DFT results

## NbMoCl₆ (niobium molybdenum chloride) (space group #5), transition: Curie
r2SCAN linear response results
Curie-Weiss temperature by linear response: -410 K